Relaxed structures from a DFT study of CH2OH adsorbed on Mo(110) precovered with 1.1 PhMe per nm²

They can include metastable forms and reference structures, such as a clean host or a free molecule. Learned potentials proposed many of the starting structures, and made any amorphous part.

A slab (C15H19Mo100O), relaxed in rev-vdW-DF2 with the first 50 atoms held:
135
Lattice="13.6343 0 0 -4.5448 12.8545 0 0 0 25" pbc="T T F"
Mo 0 0 6
Mo 2.727 0 6
Mo 5.454 0 6
Mo 8.181 0 6
Mo 10.907 0 6
Mo -0.909 2.571 6
Mo 1.818 2.571 6
Mo 4.545 2.571 6
Mo 7.272 2.571 6
Mo 9.998 2.571 6
Mo -1.818 5.142 6
Mo 0.909 5.142 6
Mo 3.636 5.142 6
Mo 6.363 5.142 6
Mo 9.089 5.142 6
Mo -2.727 7.713 6
Mo 0 7.713 6
Mo 2.727 7.713 6
Mo 5.454 7.713 6
Mo 8.181 7.713 6
Mo -3.636 10.284 6
Mo -0.909 10.284 6
Mo 1.818 10.284 6
Mo 4.545 10.284 6
Mo 7.272 10.284 6
Mo 0.909 1.286 8.226
Mo 3.636 1.286 8.226
Mo 6.363 1.286 8.226
Mo 9.089 1.286 8.226
Mo 11.816 1.286 8.226
Mo 0 3.856 8.226
Mo 2.727 3.856 8.226
Mo 5.454 3.856 8.226
Mo 8.181 3.856 8.226
Mo 10.907 3.856 8.226
Mo -0.909 6.427 8.226
Mo 1.818 6.427 8.226
Mo 4.545 6.427 8.226
Mo 7.272 6.427 8.226
Mo 9.999 6.427 8.226
Mo -1.818 8.998 8.226
Mo 0.909 8.998 8.226
Mo 3.636 8.998 8.226
Mo 6.363 8.998 8.226
Mo 9.089 8.998 8.226
Mo -2.727 11.569 8.226
Mo 0 11.569 8.226
Mo 2.727 11.569 8.226
Mo 5.454 11.569 8.226
Mo 8.181 11.569 8.226
Mo 1.818 2.57 10.432
Mo 7.275 2.561 10.444
Mo 9.992 2.572 10.446
Mo -1.821 5.149 10.448
Mo 3.634 5.149 10.435
Mo -2.712 7.72 10.44
Mo 2.744 7.714 10.448
Mo 1.811 10.284 10.447
Mo 7.263 10.275 10.448
Mo -4.543 12.85 10.437
Mo 2.723 0.021 10.458
Mo 8.183 -0.001 10.455
Mo -0.896 2.566 10.47
Mo 4.539 2.574 10.476
Mo 0.915 5.122 10.454
Mo 6.361 5.15 10.483
Mo 9.084 5.142 10.453
Mo 0.023 7.702 10.458
Mo 5.465 7.718 10.454
Mo 8.191 7.703 10.479
Mo -0.93 10.296 10.46
Mo 4.537 10.288 10.466
Mo 9.978 10.282 10.452
Mo 6.37 12.849 10.469
Mo 0.915 12.851 10.454
Mo 3.668 1.242 12.583
Mo 6.38 1.291 12.604
Mo 9.087 1.302 12.605
Mo 11.775 1.32 12.614
Mo 5.479 3.809 12.596
Mo 10.958 3.818 12.585
Mo -0.018 3.885 12.588
Mo 8.212 3.864 12.634
Mo -0.952 6.437 12.587
Mo 10.02 6.391 12.638
Mo -1.815 8.971 12.583
Mo 0.895 9.02 12.579
Mo 3.61 9.012 12.582
Mo 6.361 9.019 12.565
Mo 9.105 9.006 12.581
Mo 0.033 11.556 12.589
Mo 2.73 11.579 12.606
Mo 5.438 11.574 12.592
Mo 0.92 1.262 12.66
Mo 2.72 3.875 12.655
Mo 1.779 6.45 12.738
Mo 4.51 6.425 12.679
Mo 7.277 6.433 12.656
Mo -2.701 11.539 12.735
Mo 8.194 11.581 12.685
C 8.605 5.567 14.364
C 12.993 0.501 14.621
C 4.253 4.639 14.614
C 1.819 0.263 14.794
C 0.663 1.119 14.844
C 2.954 4.009 14.835
H 8.487 4.545 14.809
C 1.79 4.858 14.772
H 9.599 5.932 14.755
C 3.225 6.882 14.838
C 9.458 11.104 14.828
H 12.117 1.133 14.892
H 5.134 4.015 14.886
C 4.404 6.068 14.858
C 1.876 6.319 14.909
C -2.823 11.658 14.912
C 8.282 11.928 14.867
O 7.531 6.378 14.971
H 7.869 7.304 15.014
H 2.777 0.688 15.13
H 0.834 4.425 15.104
H 3.324 7.919 15.188
H 9.355 10.065 15.171
H 0.724 2.091 15.338
H 2.899 3.039 15.333
H 5.318 6.441 15.319
H 7.371 11.556 15.34
H -0.168 6.662 15.551
H 0.865 8.107 15.604
H -1.824 9.853 15.583
H -0.785 11.295 15.565
C 0.852 7.018 15.775
C -1.809 10.939 15.774
H 1.056 6.832 16.848
H -2.02 11.104 16.848

A slab (C15H19Mo100O), relaxed in rev-vdW-DF2 with the first 50 atoms held:
135
Lattice="13.6343 0 0 -4.5448 12.8545 0 0 0 25" pbc="T T F"
Mo 0 0 6
Mo 2.727 0 6
Mo 5.454 0 6
Mo 8.181 0 6
Mo 10.907 0 6
Mo -0.909 2.571 6
Mo 1.818 2.571 6
Mo 4.545 2.571 6
Mo 7.272 2.571 6
Mo 9.998 2.571 6
Mo -1.818 5.142 6
Mo 0.909 5.142 6
Mo 3.636 5.142 6
Mo 6.363 5.142 6
Mo 9.089 5.142 6
Mo -2.727 7.713 6
Mo 0 7.713 6
Mo 2.727 7.713 6
Mo 5.454 7.713 6
Mo 8.181 7.713 6
Mo -3.636 10.284 6
Mo -0.909 10.284 6
Mo 1.818 10.284 6
Mo 4.545 10.284 6
Mo 7.272 10.284 6
Mo 0.909 1.286 8.226
Mo 3.636 1.286 8.226
Mo 6.363 1.286 8.226
Mo 9.089 1.286 8.226
Mo 11.816 1.286 8.226
Mo 0 3.856 8.226
Mo 2.727 3.856 8.226
Mo 5.454 3.856 8.226
Mo 8.181 3.856 8.226
Mo 10.907 3.856 8.226
Mo -0.909 6.427 8.226
Mo 1.818 6.427 8.226
Mo 4.545 6.427 8.226
Mo 7.272 6.427 8.226
Mo 9.999 6.427 8.226
Mo -1.818 8.998 8.226
Mo 0.909 8.998 8.226
Mo 3.636 8.998 8.226
Mo 6.363 8.998 8.226
Mo 9.089 8.998 8.226
Mo -2.727 11.569 8.226
Mo 0 11.569 8.226
Mo 2.727 11.569 8.226
Mo 5.454 11.569 8.226
Mo 8.181 11.569 8.226
Mo 10.918 0.003 10.438
Mo 4.554 2.573 10.441
Mo 12.721 2.574 10.445
Mo 0.011 7.713 10.45
Mo 2.72 7.709 10.447
Mo 4.551 10.278 10.431
Mo 9.996 10.274 10.438
Mo -1.814 12.848 10.446
Mo 5.441 0.015 10.454
Mo 1.829 2.562 10.473
Mo 7.275 2.556 10.461
Mo 9.996 2.565 10.462
Mo 0.908 5.148 10.458
Mo 3.637 5.144 10.468
Mo 6.372 5.132 10.457
Mo 9.093 5.139 10.452
Mo 11.809 5.137 10.455
Mo -2.719 7.708 10.454
Mo 5.436 7.71 10.457
Mo 8.169 7.723 10.47
Mo -0.921 10.29 10.451
Mo 1.815 10.294 10.471
Mo 7.269 10.3 10.451
Mo -4.534 12.844 10.479
Mo 3.646 12.846 10.462
Mo 0.853 1.333 12.609
Mo 6.385 1.278 12.592
Mo 9.101 1.298 12.594
Mo 11.81 1.297 12.582
Mo 0.01 3.841 12.597
Mo 2.723 3.852 12.581
Mo 5.464 3.853 12.576
Mo 8.197 3.856 12.602
Mo 10.921 3.876 12.603
Mo -0.919 6.434 12.634
Mo 4.588 6.41 12.578
Mo 7.311 6.393 12.593
Mo 10.022 6.418 12.606
Mo -1.858 9.009 12.566
Mo 0.871 8.956 12.591
Mo 9.103 8.986 12.576
Mo 2.708 11.576 12.581
Mo 8.185 11.553 12.58
Mo 3.635 1.27 12.695
Mo 1.832 6.429 12.65
Mo 3.681 8.998 12.665
Mo 6.406 8.977 12.742
Mo 0.034 11.518 12.742
Mo -2.716 11.58 12.691
Mo 5.46 11.554 12.671
C 0.562 7.281 14.37
C 2.076 0.528 14.589
C 3.858 10.712 14.616
C 4.514 0.299 14.843
H -0.404 6.884 14.786
H 0.65 8.321 14.782
C 4.93 8.488 14.82
C 6.321 10.543 14.817
H 1.194 1.159 14.852
C 3.369 1.171 14.879
C 6.265 9.082 14.921
C 3.729 9.277 14.852
C -1.49 11.129 14.899
H 2.968 11.324 14.88
C 5.142 11.364 14.852
C -0.159 11.704 14.932
C -2.654 11.956 14.875
O 1.688 6.524 14.955
H 1.378 5.598 15.085
H 5.47 0.721 15.183
H 4.85 7.445 15.157
H -1.598 10.094 15.244
H 7.258 11.002 15.163
H 2.839 8.869 15.333
H -3.576 11.609 15.345
H 5.179 12.346 15.328
H 2.631 3.145 15.374
H 0.636 11.142 15.428
H 4.385 2.933 15.624
H 7.31 7.301 15.59
H 8.313 8.765 15.565
C 3.408 2.431 15.706
C 7.299 8.387 15.778
H 3.222 2.204 16.773
H 7.088 8.55 16.853

A slab (C15H19Mo100O), relaxed in rev-vdW-DF2 with the first 50 atoms held:
135
Lattice="13.6343 0 0 -4.5448 12.8545 0 0 0 25" pbc="T T F"
Mo 0 0 6
Mo 2.727 0 6
Mo 5.454 0 6
Mo 8.181 0 6
Mo 10.907 0 6
Mo -0.909 2.571 6
Mo 1.818 2.571 6
Mo 4.545 2.571 6
Mo 7.272 2.571 6
Mo 9.998 2.571 6
Mo -1.818 5.142 6
Mo 0.909 5.142 6
Mo 3.636 5.142 6
Mo 6.363 5.142 6
Mo 9.089 5.142 6
Mo -2.727 7.713 6
Mo 0 7.713 6
Mo 2.727 7.713 6
Mo 5.454 7.713 6
Mo 8.181 7.713 6
Mo -3.636 10.284 6
Mo -0.909 10.284 6
Mo 1.818 10.284 6
Mo 4.545 10.284 6
Mo 7.272 10.284 6
Mo 0.909 1.286 8.226
Mo 3.636 1.286 8.226
Mo 6.363 1.286 8.226
Mo 9.089 1.286 8.226
Mo 11.816 1.286 8.226
Mo 0 3.856 8.226
Mo 2.727 3.856 8.226
Mo 5.454 3.856 8.226
Mo 8.181 3.856 8.226
Mo 10.907 3.856 8.226
Mo -0.909 6.427 8.226
Mo 1.818 6.427 8.226
Mo 4.545 6.427 8.226
Mo 7.272 6.427 8.226
Mo 9.999 6.427 8.226
Mo -1.818 8.998 8.226
Mo 0.909 8.998 8.226
Mo 3.636 8.998 8.226
Mo 6.363 8.998 8.226
Mo 9.089 8.998 8.226
Mo -2.727 11.569 8.226
Mo 0 11.569 8.226
Mo 2.727 11.569 8.226
Mo 5.454 11.569 8.226
Mo 8.181 11.569 8.226
Mo 5.456 0.005 10.448
Mo -0.897 2.578 10.448
Mo 7.27 2.567 10.434
Mo 3.63 5.147 10.438
Mo 9.084 5.138 10.447
Mo -2.714 7.72 10.434
Mo -0.912 10.28 10.442
Mo 6.365 12.851 10.44
Mo -0.005 0.019 10.458
Mo 1.812 2.555 10.455
Mo 4.54 2.582 10.465
Mo 10.003 2.56 10.466
Mo 0.916 5.122 10.454
Mo 11.813 5.144 10.453
Mo 6.36 5.152 10.48
Mo 0.019 7.702 10.466
Mo 2.747 7.715 10.454
Mo 5.468 7.719 10.465
Mo 8.186 7.699 10.465
Mo 1.813 10.293 10.46
Mo 4.533 10.273 10.454
Mo 7.251 10.284 10.458
Mo 9.98 10.293 10.466
Mo 3.645 12.848 10.467
Mo -1.808 12.853 10.459
Mo 0.938 1.256 12.579
Mo 3.654 1.253 12.59
Mo 6.36 1.287 12.6
Mo 9.038 1.342 12.61
Mo 5.477 3.817 12.593
Mo 10.958 3.839 12.567
Mo -0.01 3.868 12.586
Mo 8.215 3.87 12.636
Mo -0.956 6.446 12.586
Mo 10.018 6.396 12.634
Mo -1.827 8.985 12.608
Mo 0.867 9.027 12.578
Mo 3.604 9.014 12.576
Mo 6.393 9.006 12.576
Mo 9.117 8.997 12.575
Mo -2.685 11.537 12.584
Mo -0.008 11.565 12.62
Mo 2.701 11.585 12.588
Mo 11.818 1.265 12.683
Mo 2.722 3.863 12.671
Mo 1.776 6.446 12.739
Mo 4.513 6.426 12.676
Mo 7.285 6.428 12.66
Mo 5.459 11.575 12.677
Mo 8.208 11.551 12.751
C 8.607 5.588 14.373
C 10.241 0.49 14.621
C 4.262 4.656 14.624
C 12.698 0.252 14.832
H 8.485 4.569 14.822
C 1.799 4.864 14.787
H 9.607 5.95 14.754
C 3.222 6.896 14.827
C 6.704 11.09 14.812
H 9.362 1.12 14.886
C 11.541 1.103 14.867
C 2.967 4.025 14.852
H 5.146 4.038 14.899
C 4.407 6.088 14.857
C 1.876 6.326 14.911
C 8.057 11.647 14.928
C 5.526 11.914 14.854
O 7.542 6.411 14.98
H 7.886 7.337 14.988
H 0.847 4.42 15.118
H 0.016 0.683 15.172
H 3.314 7.936 15.17
H 6.597 10.049 15.152
H 11.605 2.09 15.33
H 2.91 3.043 15.326
H 5.318 6.468 15.318
H 4.618 11.543 15.333
H -0.168 6.663 15.554
H 0.853 8.114 15.593
H 9.06 9.84 15.59
H -3.548 11.283 15.604
C 0.85 7.027 15.772
C 9.062 10.924 15.795
H 1.058 6.852 16.846
H 8.834 11.075 16.868

A slab (C15H19Mo100O), relaxed in rev-vdW-DF2 with the first 50 atoms held:
135
Lattice="13.6343 0 0 -4.5448 12.8545 0 0 0 25" pbc="T T F"
Mo 0 0 6
Mo 2.727 0 6
Mo 5.454 0 6
Mo 8.181 0 6
Mo 10.907 0 6
Mo -0.909 2.571 6
Mo 1.818 2.571 6
Mo 4.545 2.571 6
Mo 7.272 2.571 6
Mo 9.998 2.571 6
Mo -1.818 5.142 6
Mo 0.909 5.142 6
Mo 3.636 5.142 6
Mo 6.363 5.142 6
Mo 9.089 5.142 6
Mo -2.727 7.713 6
Mo 0 7.713 6
Mo 2.727 7.713 6
Mo 5.454 7.713 6
Mo 8.181 7.713 6
Mo -3.636 10.284 6
Mo -0.909 10.284 6
Mo 1.818 10.284 6
Mo 4.545 10.284 6
Mo 7.272 10.284 6
Mo 0.909 1.286 8.226
Mo 3.636 1.286 8.226
Mo 6.363 1.286 8.226
Mo 9.089 1.286 8.226
Mo 11.816 1.286 8.226
Mo 0 3.856 8.226
Mo 2.727 3.856 8.226
Mo 5.454 3.856 8.226
Mo 8.181 3.856 8.226
Mo 10.907 3.856 8.226
Mo -0.909 6.427 8.226
Mo 1.818 6.427 8.226
Mo 4.545 6.427 8.226
Mo 7.272 6.427 8.226
Mo 9.999 6.427 8.226
Mo -1.818 8.998 8.226
Mo 0.909 8.998 8.226
Mo 3.636 8.998 8.226
Mo 6.363 8.998 8.226
Mo 9.089 8.998 8.226
Mo -2.727 11.569 8.226
Mo 0 11.569 8.226
Mo 2.727 11.569 8.226
Mo 5.454 11.569 8.226
Mo 8.181 11.569 8.226
Mo 2.728 0.001 10.432
Mo 10.901 0 10.444
Mo -0.91 2.572 10.442
Mo 4.543 2.576 10.433
Mo 9.996 2.565 10.447
Mo -1.81 5.148 10.44
Mo 3.657 5.144 10.45
Mo 2.72 7.713 10.445
Mo 9.997 10.272 10.44
Mo 3.64 12.848 10.445
Mo 5.445 0 10.48
Mo 1.823 2.551 10.45
Mo 7.26 2.566 10.465
Mo 0.929 5.133 10.457
Mo 6.378 5.147 10.454
Mo 9.088 5.141 10.463
Mo -0.021 7.728 10.46
Mo 5.457 7.712 10.47
Mo 8.181 7.699 10.455
Mo 10.891 7.716 10.451
Mo -0.916 10.305 10.463
Mo 1.821 10.281 10.454
Mo 4.544 10.285 10.45
Mo 7.282 10.274 10.475
Mo -4.538 12.852 10.473
Mo 0.886 1.328 12.577
Mo 6.42 1.252 12.607
Mo 9.091 1.301 12.607
Mo 11.812 1.28 12.609
Mo 8.238 3.845 12.608
Mo 10.969 3.808 12.584
Mo -0.02 3.869 12.588
Mo -0.922 6.407 12.584
Mo 1.803 6.444 12.582
Mo 4.508 6.44 12.577
Mo 7.262 6.422 12.649
Mo 10.019 6.372 12.595
Mo 0.94 8.978 12.586
Mo 3.637 9.008 12.605
Mo 6.344 9.022 12.579
Mo 0.029 11.531 12.595
Mo -2.723 11.57 12.649
Mo 2.741 11.568 12.605
Mo 5.454 11.57 12.608
Mo 8.132 11.631 12.612
Mo 3.636 1.314 12.653
Mo 5.422 3.842 12.662
Mo 2.692 3.882 12.737
Mo -1.807 8.964 12.748
Mo 9.115 9.021 12.701
C 8.497 5.506 14.363
C 5.213 2.119 14.604
C 9.407 10.893 14.599
C -1.763 10.671 14.74
C 3.916 1.484 14.833
C 2.752 2.33 14.799
C 5.364 3.549 14.848
C 4.18 4.361 14.809
H 8.391 4.458 14.759
H 9.455 5.863 14.81
C -2.928 11.519 14.824
H 6.096 1.498 14.876
C 2.833 3.791 14.911
O 7.36 6.26 14.941
C 10.428 8.663 14.922
C -1.861 9.215 14.929
C 9.24 9.467 14.886
H 8.531 11.53 14.866
H 1.801 1.898 15.143
H 4.279 5.402 15.149
H 7.666 7.171 15.134
H -0.801 11.104 15.061
H 3.872 0.518 15.34
H 6.26 3.932 15.336
H 10.351 7.652 15.328
H -2.868 12.494 15.313
H 0.203 8.864 15.505
H 8.357 9.16 15.454
H 0.798 4.133 15.583
H 1.82 5.587 15.584
H -0.845 7.438 15.653
C 1.819 4.501 15.779
C -0.813 8.533 15.781
H 2.045 4.342 16.851
H -0.97 8.765 16.852
